According to HSE06 hybrid DFT, the (100) NaMg2AlSe4 surface (I-42m, No. 121) (15.7 Å film) has an ionization energy of 6.25 eV.